Simulation summary

beta-SiC, Mn at an interstitial site, at the lowest point of the migration energy curve
functional: HSE06 hybrid DFT
remark: not checked against measurements
isotropic elastic dipole in charge state +1 with the Fermi level at the VBM (positive for lattice expansion): 10.9 eV